First-principles data

Formula & Symmetry & Method & Magnetization M [Bohr magnetons per atom] \\
\hline
LiPa$_{9}$O$_{20}$ & P$\bar{1}$, No. 2 & r2SCAN & 0.20 \\
Ta$_{2}$NbRuPt$_{2}$ & Pmma, No. 51 & r2SCAN & 0.00 \\